DFT results

amorphous Zn₁₃.₅Sn₁₀.₉In₉.₇Mg₈O₅₇.₉ by r2SCAN (remark: a learned potential made the glass) → low-frequency dielectric constant 15.0